Computed values

With r2SCAN with a full core hole, we obtain for an O atom (neighbours In at 2.02 Å (which has 5 O), In at 2.15 Å (6 O), In at 2.17 Å (5 O)) in amorphous In2O3 (a-In2O3) (pristine, quenched model 2, 1 eV broadening, energies calibrated against the measured ZnO peak) (remark: not checked against measurements; a learned potential made the glass) a peak cross-section of the O K-edge absorption (1st of 3 peaks) of 1.05 Mb, a peak cross-section of the O K-edge absorption (2nd of 3 peaks) of 0.53 Mb and a peak cross-section of the O K-edge absorption (3rd of 3 peaks) of 0.51 Mb.

With ωB97X-D3(BJ), we obtain for the transition state of the gas-phase abstraction Rh(acac)(cod) + H → Rh(cyclo[CH2CH2CHCHCH2CHCHCH])(acac) + H2 (doublet path; acac: acetylacetonate, cod: 1,5-cyclooctadiene) a C-H distance (breaking bond) of 1.28 Å, a C-H Mayer bond order (breaking bond) of 0.56, a H-H distance (forming bond) of 1.02 Å and a H-H Mayer bond order (forming bond) of 0.41.

With r2SCAN meta-GGA, we obtain for C at the Ga position in corundum-type Ga2O3 (defect charge +1, C relaxes away from the ideal site) a displacement of C from the lattice site of 0.85 Å.

Calculations on the NiSi(111) slab with one P atom substituted at the Si site 0.3 Å below its Ni/Si-terminated surface (cell edges b₀ < a₀ < c₀) with BEEF-vdW on rescaled rev-vdW-DF2 geometries (remark: the same calculation in rev-vdW-DF2 missed its lab check on pure metals) yield a substitution energy (P taken from gaseous PH3 minus 3/2 H2, Si returned to solid Si) of -0.47 eV and a segregation energy (from the like site 4.9 Å deep, negative if this site is favored) of -0.48 eV.

With r2SCAN+rVV10, we obtain for the reaction La-O + NH3 → La-NH2 + H-O of one molecule with one La-O bond in non-crystalline LaAlO3 (averaged over 3 representative bonds) (remark: this method missed its lab check on reaction energies; a learned potential made the glass; the search is unsure in glasses with a metal; at some sites the attacked bond doesn't fully break) a reaction energy (from the free gas and the empty glass, negative if favourable) of 1.38 eV.

Calculations on the reaction Ru(tmm)(CO)3 → Ru(tmm)(CO)2* + CO* (Ru(tmm)(CO)3 = tricarbonyl(trimethylenemethane)ruthenium) at a full inhibitor layer of CF3COOH (bound by CF3COOH → C2O2F3* + ½ H2; 5.6 per nm²), less one molecule per cell, on bare TiN(100) surface (1.78 nm² slab cell, gas phase at 10 Pa) with transition-state theory on rev-vdW-DF2//r2SCAN+rVV10 (remark: not checked against measurements; from a constrained structure, not a true saddle; its electronic state is in doubt; the product can fall back, so it assumes a further step that takes 1 s; with estimated vibrations) yield a log10 of the net rate per site in s⁻¹, ignoring competing reactions (150 °C) of -24.1, a log10 of the net rate per site in s⁻¹, ignoring competing reactions (250 °C) of -22.1 and a log10 of the net rate per site in s⁻¹, ignoring competing reactions (350 °C) of -20.7.

With HSE06 (relaxed in HSE06), we obtain for an interstitial O2 molecule in amorphous In-Ga-Zn oxide (In:Ga:Zn = 3:2:1) (at a site beside a void where it rests at charge 0 as a triplet O2 molecule, with O bonded to no metal, and O bonded to no metal) (remark: a learned potential made the glass; not checked against measurements, and a related check on crystals missed; one site in one model) a transition level below conduction band (0/-2) of 0.34 eV, a transition level below conduction band (0/-1) of 0.65 eV and a transition level below conduction band (-1/-2) of 0.03 eV.

Calculations on polar orthorhombic (Pca21) Hf0.5Zr0.5O2 with Ba on 3.12% of the cation sites and compensating vacancies on 1.56% of the O sites ((001) film at -3% biaxial strain, one quasi-random Zr16Hf15BaO63 cell) with DFT-LDA (remark: not checked against measurements) yield a lattice constant a of 5.061 Å, a lattice constant b of 4.849 Å and a lattice constant c of 5.152 Å.

With r2SCAN+rVV10, we obtain for the reaction O-H* + SiMe(NMe2)3 → O-SiMe(NMe2)2* + HNMe2 (SiMe(NMe2)3 = tris(dimethylamino)(methyl)silane) on methylated a-SiO2 representing SiOCH, with surface densities of 2.8 nm⁻² for Si-CH3 and 1.4 nm⁻² for OH (1.45 nm² supercell) (remark: one patch of a glass that a learned potential made; the slab may have a lower form) a length of the new Si-O bond in the product of 1.65 Å.

Calculations on interstitial N paired with W substituting for Cu in Cu (space group #225) (108-site cell, d_pair = 1.86 Å, 4 host neighbors in common, CN(N–Cu) = 5) with r2SCAN meta-GGA yield a shortest N-Cu distance of 1.93 Å.

With ωB97X-D3(BJ), we obtain for the gas-phase oxidative addition Ru(chd)(CO)2 + H2O → RuH(chd)(OH)(CO)2 (chd: 1,3-cyclohexadiene) an activation entropy at 298 K and 1 bar (from separated reactants, singlet path) of -151.6 J/(mol K) and a zero-point contribution to the activation enthalpy (from separated reactants, singlet path) of -2.7 kJ/mol.

With ωB97M-V without VV10//ωB97X-D3(BJ), we obtain for gaseous ZnMe(vinyl) (name: methyl(vinyl)zinc) (remark: not checked against measurements) a mean static electronic polarizability of 9.54 Å³.

With r2SCAN meta-GGA, we obtain for an O atom (bonded to 2 In and 1 Ga; 3.44 Å from the defect) at an O vacancy holding one H (charge +1; as H on metal; the missing O was bonded to 3 In and 1 Ga; nearest metals In at 2.0 Å, Ga at 2.0 Å, In at 2.7 Å, In at 3.3 Å and Ga at 3.6 Å) in In-Ga-Zn oxide (amorphous, 2:1:1 metal atomic ratio) (remark: such values missed their lab check; a learned potential made the glass) a quadrupole coupling C_Q of ¹⁷O of 4.71 MHz and a field-gradient asymmetry η of 0.55.

With RPBE//r2SCAN+rVV10, we obtain for the reaction N-H* + SiMe3(NEt2) → N-SiMe3* + HNEt2 (first ligand exchange) on β-Si3N4(0001), surface coverage 6.0 NH2 nm⁻² and 6.0 NH nm⁻² (1.50 nm² surface cell) (remark: r2SCAN+rVV10 missed its lab check on barriers; a higher saddle may lie on the way; includes a rearrangement after desorption) an overall barrier (largest rise from any state to a later one, desorption included) of 2.86 eV.

Calculations on a surface Hf atom (bonded to 6 O, and to Cl of the adsorbate; 1.1 Å below the adsorbate-free surface's top heavy atom) beside reacted SiMe3Cl (split into C3H9Si (on O) and Cl (on Hf)) on hydroxylated monoclinic HfO2(001), with 7.6 bridging OH per nm² (coverage 0.95 per nm²) with r2SCAN ΔSCF on r2SCAN+rVV10 geometries (remark: its lab check passed, but had no case like this; its calibration, in a metal, may not carry over; other products may be lower; less sure for a transition metal in a compound) yield a core-level Hf 4f7/2 binding energy (from the vacuum level of the adsorbate-free surface, calibrated to one measured line) of 21.29 eV.

Calculations on the reaction HfI4 → HfI3* + I* on m-ZrO2(-111) hydroxylated with 4.5 bridging OH nm⁻² (1.33 nm² supercell) with r2SCAN+rVV10 yield a Hf-O distance at the transition state (a bond that the reaction forms) of 2.08 Å, a I-Zr distance at the transition state (a bond that the reaction forms) of 3.13 Å, a Hf-I distance at the transition state (a bond that the reaction breaks) of 4.18 Å and a lower bound on the transition state's imaginary frequency of 33 cm-1.

Calculations on an O atom (bonded to 3 Hf at 2.08 to 2.13 Å; 1.5 Å into the amorphous HfO2 from the interface) in a stack of amorphous HfO2 on monolayer WSe2 with HSE06 ΔSCF on HSE06+D3(BJ) geometries (remark: atoms' shifts narrowly missed their lab check; one small model of the interface) yield a core-level O 1s binding-energy shift (relative to the mean line inside the amorphous HfO2) of -0.15 eV.

With RPBE, we obtain for N2H4 on θ = 0.5 ML O (threefold hollows, 2×1) on Mo(110) (coverage 0.89 × 10¹⁴ cm⁻², molecular state) a shortest bond from adsorbate N to surface Mo of 2.37 Å.

Calculations on the gas-phase dissociative electron attachment e⁻ + nBu → 1-C4H8 + H⁻ (parent molecule: butyl radical) with PBE0-D3(BJ)//ωB97X-D3(BJ) (remark: not checked against measurements) yield a thermochemical threshold energy at 0 K of 0.92 eV.

Calculations on a C atom (bonded to 3 C and Ru; one of 2 alike) of intact adsorbed tricarbonyl(2,3-dimethylbutadiene)ruthenium on pristine W(110) (coverage 0.88 × 10¹⁴ cm⁻²) with RPBE ΔSCF on r2SCAN+rVV10 geometries (remark: not checked against measurements; at best metastable, as a reacted form is lower; a charge-transfer final state, so the main line may lie higher) yield a core-level C 1s binding-energy shift (relative to C bonded to 3 C and Ru in gaseous Ru(dmbd)(CO)3, after adding the adsorbate-free surface's work function) of -1.25 eV.

With RPBE//r2SCAN+rVV10, we obtain for a slab of Si0.5Ge0.5(100)-(2×1) with each dimer atom's dangling bond saturated by one H and a further 6.5 O atoms adsorbed per nm² (1.23 nm² surface cell) (remark: a rebuilt layer, which a real surface needn't reach; one random arrangement of the alloy; r2SCAN+rVV10 missed its lab check on level shifts) a shift of the vacuum level from the unmodified surface (against the potential deep in the slab) of 0.23 eV.

Calculations on an O atom (bonded to 2 In and 2 Zn; 3.42 Å from the defect) at an O vacancy holding one H (charge -1; as H on metal; the missing O was bonded to 2 In and 2 Zn; nearest metals In at 1.6 Å, In at 1.9 Å, In at 2.5 Å, Zn at 2.5 Å and Zn at 2.8 Å) in In-Ga-Zn oxide (amorphous, 5:1:6 metal atomic ratio) with HSE06 on r2SCAN geometries (remark: such values missed their lab check; a learned potential made the glass; it may ionize in a larger cell; metals trap two of the electrons, and in HSE06 such forms are almost never as stable as charge +1; includes a lasting rearrangement of the glass) yield a quadrupole coupling C_Q of ¹⁷O of 3.96 MHz.

Calculations on the iron–barium neutral-atom pair in isolation (lowest unrestricted SCF solution located) with scalar-relativistic r2SCAN yield a net number of unpaired spins (1.5 Å apart) of 0.00, a net number of unpaired spins (1.6 Å apart) of 0.00, a net number of unpaired spins (1.8 Å apart) of 2 and a net number of unpaired spins (2 Å apart) of 2.

With DFT (PBEsol), we obtain for interstitial B solute at the Σ9 symmetric tilt grain boundary with boundary plane (221) and tilt axis [1-10] in the CsCl-type phase of RuAl (GB solute coverage = 1.25 atoms nm⁻²) (remark: not checked against measurements) a segregation energy from the same sort of site in bulk RuAl (negative if bound) (most stable site) of -1.75 eV.